| Formula | Space group | Theory | Computed electronic band gap [eV] |
|---|---|---|---|
| ordered Ta0.75Nb0.25W | Pmm2 | HSE06 | 0.00 |
| NiRhSi4 | P4/mmm | HSE03 | 0.00 |